w-BN [P63mc]; GLLB-SC; theoretical band gap 7.76 eV; vs lab value: BN (h-BN, P63/mmc): band gap = 5.9 eV (approximate)
2H-WSSe, 2D slab, layer count 3; DFT-LDA (remark: doubtful); VBM depth below vacuum 4.05 eV
Zn₃MgS₃Se [Cm, No. 8]; PBE+D3 (remark: doubtful: it includes the strain energy of another functional's geometry); ΔEf -0.91 eV per atom
NbSiC₂ [P3m1, No. 156]; GGA-PBEsol; mean density of states in a window of roughly ±0.4 eV centred on EF 0.288 states/eV per atom
Bi₃SbTe₆ [Pm, No. 6]; PET-MAD-S 1.6+D3(BJ) (machine-learned potential); mean atomic volume 34.5 Å3/atom
ordered Mg₀.₅Zn₀.₅O [P3m1, No. 156], Cu_Zn (site 1 of 2), 1-in-8 replacement; RPBE (remark: doubtful: it includes the strain energy of another functional's geometry); substitution energy 2.69 eV
ZrTi3O8 [Cmmm], (100) surface, 9.7 Å film; DFT-LDA; VBM depth below vacuum 7.62 eV
NiZnAs2Te2 [Pmn21], (100) surface, 8.7 Å film; GGA-PBE; mean density of states in a window of roughly ±0.2 eV centred on EF 0.243 states/eV per atom
Zn₂MgCdO₄ [Amm2, No. 38]; DFT-LDA; me* 0.18 mₑ
AlFe(110) slab [Pm-3m, No. 221], 8.1 Å thin film; GGA-PBE; vacuum work function 4.57 eV
fluorite-type NiSi₂(111) slab, 15.6 Å thin film; GGA-PBEsol; surface formation energy 1.22 J/m2
TaAlLi₄O₆(010) slab [Amm2, No. 38], 15.5 Å thin film; HSE06@PBE; VBM depth below vacuum 6.37 eV